orthorhombic In₅Ag₂Na(001) surface [Immm, no. 71] / r2SCAN / surface energy 0.46 J m⁻²
hexagonal In₃Tm₁₀Sb₃(0001) surface [P6̄2m, no. 189] / r2SCAN+rVV10 / surface energy 1.13 J m⁻²
pseudowollastonite (CaSiO3) [C2/c], (112) surface / r2SCAN+rVV10 / surface energy 1.01 J m⁻²
Mg6Pt [Cmcm], (101) surface / r2SCAN / surface energy 0.93 J m⁻²
trigonal HfNdSbO₆(112̄2) surface [P312, no. 149] / r2SCAN / surface energy 1.18 J m⁻²
CuGa3P2Se2 [Fmm2], (113) surface / r2SCAN / surface energy 0.74 J m⁻²
orthorhombic TiZr₃O₈(102) surface [Fmm2, no. 42] / r2SCAN+rVV10 / surface energy 1.51 J m⁻²
orthorhombic MoTa₃(001) surface [Immm, no. 71] / r2SCAN / surface energy 2.82 J m⁻²